First-principles data

Mg_{i} in IGZO (R3m, #160) (modeled as ordered, q = +2 defects at 1E20/cm³, 300 K, single-mode relaxation-time approximation, no phonon scattering by electrons or holes) was studied in PBEsol (partly with r2SCAN force constants) + T-matrix and Boltzmann transport (remark: the same calculation in r2SCAN missed its lab check on dopants that give free carriers; the defect's scattering is probably a little low; the real, disordered material conducts heat much less well), where its MFP below which phonons contribute 50% of the lattice thermal conductivity equals 260 nm.